Simulation summary

| formula | symmetry | case | theory | remark | surface energy γ [J/m2] |
|---|---|---|---|---|---|
| Tl2MnSnCl6 | R-3 | (10-10) surface, 8.6 Å film | SevenNet-0 (machine-learned potential) | not the ground state | 0.1 |
| (100)-oriented CaBa₂S₃ surface | Immm, No. 71 | 8.6 Å thin film | PET-MAD-S 1.6 (machine-learned potential) | - | 0.8 |
| (110)-oriented PbSrSe₂ surface | P4/mmm, No. 123 | 18.4 Å thin film | DFT-HSE06 | doubtful | 0.1 |
| SrMgAu2Ge2 | P-3m1 | (11-20) surface, 8.9 Å film | DFT-PBEsol | - | 0.9 |